| formula | space group | system | method | computed band gap [eV] |
|---|---|---|---|---|
| AuTlS2(100) surface | P4/mbm | 11.1 Å thick layer | HSE06 | 0.86 |